Computed values

When Pt₃Ti₅Si₈ (Pm, no. 6) is calculated with PET-OMAD-S (machine-learned potential), the volume per atom is 14.4 Å3/atom.